Simulation summary

crystal & symmetry & case & theory & result \\
\hline
Rh2Cu & I4/mcm, no. 140 & +0.5% equibiaxial strain in (100) & DFT (PBE) & lattice parameter c 4.605 Å; crystallographic density D_x 10.72 g/cm³; mean distance to the closest neighbouring atom 2.454 Å; minimum distance from Cu to its nearest neighbors 2.303 Å; longest Cu bond length in the first coordination shell 2.571 Å; (100) out-of-plane strain -0.845 % \\
rock-salt hafnium monocarbide & - & -1% equibiaxial strain in (001) & PET-OMat-S (machine-learned potential) & E_strain 4.393 meV/atom; average of the two in-plane principal stresses (tension taken as positive) -5.750 GPa \\
ordered AlSe0.5S0.5 & P-6m2, no. 187 & - & PBE+D3(BJ) & harmonic mean of the directional hole effective masses 0.513 m_e \\
Ga3P2As & Imm2 & - & PBE+D2 & calculated direct gap E_g,dir 1.366 eV \\